{"compound": "GaN", "system": "Ca_Ga-F_N, q = 0, S = 1/2, approximately C1 symmetry", "method": "HSE06", "remark": "this charge is never the stable one", "total net spin on calcium atoms [electrons]": 0.08, "total net spin on fluorine atoms [electrons]": 0.11, "total net spin on gallium atoms [electrons]": 0.49, "total net spin on nitrogen atoms [electrons]": 0.32}